DFT results

Crystal & Symmetry & Case & Method & Remark & Result \\
\hline
vdW heterojunction of 1L PtSe$_2$ on 1L HfSe$_2$ with antiparallel AbC-BaC stacking order & - & site letters run upward, cations lowercase and anions uppercase, layers constrained to equal in-plane lattice constants & rev-vdW-DF2 with spin-orbit coupling & not checked against measurements & calculated band gap E$_g$ 0.24 eV \\
β-Si3N4 & P63/m & Er on Si's site, charge -1, no free-carrier scattering, 1e20 defects/cm³, averaged over directions & r²SCAN + T-matrix and Boltzmann transport & this method missed its lab check on dopants that give free carriers; this method makes the pure crystal's conductivity far too high & lattice thermal conductivity at 300 K with defect scattering from the mass difference only 71.1 W/(m K) \\